1. tetragonal Li₂TlPSe₄ (I4̄2m): r2SCAN+rVV10 energy separation between the two highest valence bands 0.50 eV
2. monoclinic FrMnF₄·2H₂O (C2/c): r2SCAN+U density-of-states mass of conduction electrons 16 m0, conduction band effective density of states N_c at room temperature 1.6e+21 cm⁻³, energy separation to the next conduction band of the same spin 0.00 eV, E_CBM(opposite spin) − E_CBM 1.97 eV, m_h* 11 m0, m_dh* 5.6 m0
3. tetragonal Ti₄MoAu₃ (P4/mmm): DFT-r2SCAN heat of formation -0.37 eV/atom
4. tetragonal Cr₃FeRh₁₂ (P4/mmm): DFT-r2SCAN iron site moment -3.32 μ_B
5. orthorhombic BaZnCl₄ (Pnna): r2SCAN+rVV10 shortest Zn–Cl bond length 2.26 Å, shortest Ba–Cl bond length 3.14 Å
6. trigonal Pd₂CuGa₆ (P3̄m1): DFT-r2SCAN reflectance at a wavelength of 450 nm 67 %, reflectance at a wavelength of 550 nm 59 %, reflectance at a wavelength of 633 nm 69 %, reflectance at a wavelength of 650 nm 71 %
7. BiAuOTe (P4/nmm): DFT-r2SCAN energy separation between the two highest valence bands 0.03 eV
8. Na4Ni(P2O7)F2 (Imma): DFT-HSE06 theoretical minimum direct energy gap 6.08 eV
9. SrLaPt2As2 (P-3m1): DFT-r2SCAN n(La 5d) per atom summed over filled states 1.9, occupied La 5d band centre relative to E_F -2.91 eV, n(La 4f) per atom summed over filled states 0.2, occupied La 4f band centre relative to E_F -1.85 eV, n(Pt 5d) per atom summed over filled states 9.1, occupied Pt 5d band centre relative to E_F -3.13 eV
10. SrNi2Sn (R-3m): DFT-r2SCAN avg. Im ε_inter for λ from 800 to 2500 nm 7.4
11. orthorhombic C₁₂H₁₄CuN₄O₄ (Fdd2): r2SCAN+rVV10 shifted to the HSE06 gap refractive index n (λ → ∞) 1.65, electronic dielectric constant 2.71, index of refraction at 589 nm 1.67, zero-frequency electronic birefringence Δn(0) 0.056, refractive-index anisotropy at 589 nm 0.065, V_d 43
12. AgPS2 (C2/c): DFT-HSE06 theoretical energy band gap 2.35 eV